Cd2TeI2 [R-3m, No. 166]; DD-RSH-CAM with spin-orbit coupling; calculated Eg^dir − Eg (DD-RSH-CAM) 0.68 eV